Computed values

CsKUF6 (P312) by r²SCAN+U => magnitude of the U spin magnetic moment with spin-orbit coupling 1.57 Bohr magnetons, total spin mag. moment incl. SO coupling 1.90 μB per formula unit
KCeAuTe3 (P21/m) by r²SCAN+rVV10 => magnitude of the Ce spin magnetic moment with spin-orbit coupling 0.30 Bohr magnetons, total spin mag. moment incl. SO coupling 0.00 μB per formula unit